PBE+D3(BJ) predicts that ScNbS4 (space group P-6m2) has a formation energy of -1.19 eV atom⁻¹.
HSE06@PBE gives YNbO4 (space group P2/c) a calculated bandgap of 5.39 eV. Experimentally, YNbO4 (C2/c) has a band gap of 4.1 eV.
PBE predicts that Cs<sub>2</sub>Li<sub>2</sub>SiO<sub>4</sub> (space group P-1) (-1.2% biaxial strain in the (100) plane) has a mean atomic volume of 16.4 Å3/atom.
PBE predicts that GaN has a compression modulus of 171 GPa. When it is measured, the bulk modulus is 204 GPa (wurtzite).
r2SCAN predicts that RuNi (space group P4/mmm) has an electronic density of states near the Fermi level (within about 0.2 eV) of 1.181 states/eV per atom and an average band velocity magnitude at E<sub>F</sub> of 4.285 10⁵ m/s.
r2SCAN gives BeLa<sub>2</sub>Sb<sub>2</sub>Te (space group P-6m2) a D<sub>calc</sub> of 4.669 g/cm^3, a mean NN distance of 2.762 Å, a cell length a of 4.785 Å, a unit-cell parameter c of 11.80 Å and a mean distance between the tellurium site and the 6 closest atoms of 3.491 Å.
LDA (VWN) predicts that CdI2-type CoI<sub>2</sub> (remark: not the ground state) has a magnetization M of 0.93 μB/atom.
EAM (force field) gives CuPt-type PtAg a Debye temperature Θ<sub>D</sub> from the average sound velocity of 247.8 K.
PBE predicts that ordered Cs<sub>3</sub>OBr<sub>0.5</sub>I<sub>0.5</sub> (space group P4/mmm) has an effective mass of electrons of 0.33 m₀.
MACE-MPA-0 (machine-learned potential) gives CdMn2ZnS4 (space group Pm) (remark: not the ground state) a lowest zone-centre optic mode frequency (negative when imaginary) of 50.09 cm⁻¹.
PET-OMat-S (machine-learned potential) gives Ruddlesden-Popper Sr<sub>2</sub>TiO<sub>4</sub> (+2% uniaxial strain along [100], other dimensions held) a total energy per atom referenced to zero strain of 3.764 meV/atom and an applied uniaxial stress (σ > 0 for tension) of 4.199 GPa.
LDA predicts that a sheet of Sb₂SSeTe (remark: doubtful) has an ionization energy of 5.92 eV.
PW91 predicts that ordered ZrNiGe<sub>1.5</sub>Si<sub>0.5</sub> (space group Pm) has an electronic density of states near the Fermi level (within about 0.2 eV) of 0.311 states/eV per atom.
PBEsol gives 2H-CuAlO2 (space group P63/mmc) (+1% biaxial strain in the (0001) plane) (remark: doubtful) an average in-plane stress (tensile positive) of 3.364 GPa.
LDA gives a two-dimensional crystal of InSbSTe<sub>2</sub> (remark: doubtful) a conduction band minimum below the vacuum level of 5.46 eV.
MACE-MPA-0 (machine-learned potential) predicts that Nb<sub>2</sub>MoN<sub>3</sub> (space group P-6m2) (+1.5% uniaxial strain along [1-100]) has a total energy per atom referenced to zero strain of 2.505 meV/atom and an applied uniaxial stress (σ > 0 for tension) of 4.921 GPa.